When the CsCl-type NiAl(110) / about 10 Å of melt-quenched TaN / CsCl-type NiAl(110) junction (lowest-E of 3 small models, layers in order from the bottom up, parallel close-packed rows) is calculated with DFT-r2SCAN (remark: a learned potential made the glass), the net Bader charge per area of the lower NiAl is -0.2 e/nm², the net Bader charge per area of the TaN is -0.6 e/nm² and the net Bader charge per area of the upper NiAl is 0.8 e/nm².
When the CsCl-type NiAl(110) / C54 TiSi2(001) junction (stack reads bottom to top, 8-to-5 surface-cell matching with strain ≤ 1.9%, crystal-to-crystal rotation of close-packed rows 24°, lattice constants a < b < c) is calculated with DFT-r2SCAN (remark: an idealized interface), the net Bader charge per area of the lower NiAl is 0.6 e/nm² and the net Bader charge per area of the upper TiSi2 is -0.6 e/nm².